DFT results

[r2SCAN meta-GGA] MoZr5 (P4/mmm, no. 123), (110) surface, 9.3 Å thick film: surface energy = 1.6 J/m²
[r2SCAN meta-GGA] Ti3Ba2Se8 (C2/m, no. 12), (110) surface, 13.2 Å thick film: surface energy = 0.2 J/m²